Simulation summary

compound	space group	functional	net magnetic moment [μB/atom]
YbCu2O2	I4_1/amd	r2SCAN meta-GGA	0.0